DFT results

- rhombohedral CaGa₂Sb₂ in R3̄m, rhombohedral: r²SCAN near-Fermi-level density of states (DOS, window half-width ≈ 0.4 eV) 0.049 states/eV per atom
- tetragonal Sr₂CuO₂Br₂ in I4/mmm, tetragonal, neutral Br vacancy (V_Br), 35-atom cell: PBE+D3(BJ) near-Fermi-level density of states (DOS, window half-width ≈ 0.4 eV) 0.099 states/eV per atom
- tetragonal IrCuAl₂ in P4/mmm, tetragonal, Zn dopant on an Al site (Zn_Al), 6.25% Zn: r²SCAN near-Fermi-level density of states (DOS, window half-width ≈ 0.4 eV) 0.249 states/eV per atom
- hexagonal Li₂AgP in P6₃/mmc, hexagonal, Mn dopant on an Ag site (Mn_Ag), 1 in 6: PBE near-Fermi-level density of states (DOS, window half-width ≈ 0.4 eV) 0.176 states/eV per atom, spin polarization P close to the Fermi level -55.59 %, net spin magnetisation per cell 4.102 μB, maximum local spin moment 3.948 μB
- trigonal Ru₇Ir₃ in P3m1, trigonal: PBEsol near-Fermi-level density of states (DOS, window half-width ≈ 0.4 eV) 0.840 states/eV per atom
- tetragonal FePt₂Ni in P4/mmm, tetragonal: PBE near-Fermi-level density of states (DOS, window half-width ≈ 0.4 eV) 0.934 states/eV per atom, spin polarization P close to the Fermi level -47.21 %, maximum local spin moment 3.167 μB
- Ge3Sn in C2/m, Ga substituting for Ge (next to 2 Ge and 2 Sn), 1 in 24: PBEsol near-Fermi-level density of states (DOS, window half-width ≈ 0.4 eV) 0.138 states/eV per atom
- L12 MnNi₃ in Pm3̄m, cubic, Al dopant on a Ni site (Al_Ni), 16.7% Al: PBE near-Fermi-level density of states (DOS, window half-width ≈ 0.4 eV) 0.628 states/eV per atom, spin polarization P close to the Fermi level 4.10 %, net spin magnetisation per cell 9.171 μB, maximum local spin moment 3.216 μB
- trigonal SnGeSi in P3̄m1, trigonal: SCAN (remark: doubtful) near-Fermi-level density of states (DOS, window half-width ≈ 0.4 eV) 0.059 states/eV per atom
- WC-type niobium nitride, C dopant on a N site (C_N), under -0.5% of biaxial strain in the (0001) plane, 3.7% C: PBE near-Fermi-level density of states (DOS, window half-width ≈ 0.4 eV) 0.164 states/eV per atom
- tetragonal ZrMn₄Al₈ in I4/mmm, tetragonal, Ga dopant on an Al site (Ga_Al) (14-fold site), 12.5% Ga: r²SCAN near-Fermi-level density of states (DOS, window half-width ≈ 0.4 eV) 0.551 states/eV per atom
- TaW7N8 in Pm: r²SCAN near-Fermi-level density of states (DOS, window half-width ≈ 0.4 eV) 0.455 states/eV per atom
- monoclinic PtSn₄ in C2/c, monoclinic, neutral Pt vacancy (V_Pt), 30-atom cell: PBEsol near-Fermi-level density of states (DOS, window half-width ≈ 0.4 eV) 0.399 states/eV per atom
- WGeSi in Amm2, neutral W-on-Ge antisite (next to 2 Ge, 3 Si and 5 W), 24-atom cell: PBEsol near-Fermi-level density of states (DOS, window half-width ≈ 0.4 eV) 0.311 states/eV per atom
- tetragonal Ti₂ZrN₃ in I4/mmm, tetragonal, Sn dopant on a Ti site (Sn_Ti), 1 in 10: PBEsol near-Fermi-level density of states (DOS, window half-width ≈ 0.4 eV) 0.378 states/eV per atom
- rhombohedral ordered In₀.₅Al₀.₅As₀.₅Sb₀.₅ in R3m, rhombohedral, neutral In-on-As antisite (In_As), 28-atom cell: PW91 near-Fermi-level density of states (DOS, window half-width ≈ 0.4 eV) 0.439 states/eV per atom